NiAl (Pm-3m, no. 221), Pt diffusing by the vacancy mechanism, on Ni's site, paired with a vacancy of Ni
functional: RPBE on r2SCAN geometries
remark: not checked against measurements
binding energy of the solute–vacancy pair (positive values mean binding): 0.11 eV

TaN (P-6m2, no. 187), Si diffusing by the vacancy mechanism, on Ta's site, paired with a vacancy of Ta
functional: optB86b-vdW on r2SCAN geometries
remark: not checked against measurements; a structure wasn't relaxed in its final electronic state
binding energy of the solute–vacancy pair (positive values mean binding): 1.03 eV